Task: estimate the HSE06 result for Rb6Tl3As2P (No. 5) (remark: doubtful: it includes the strain energy of another functional's geometry).
Answer: mixing enthalpy with respect to Amm2 Rb2TlAs and Amm2 Rb2TlP 0.163 meV/atom